formula  symmetry  method  remark  energy relative to the composition-weighted average of TaWS4 and TaMoS4 in their Cm forms [meV atom⁻¹]
Ta2MoWS8  P1  optB86b-vdW  doubtful: it includes the strain energy of another functional's geometry  -0.476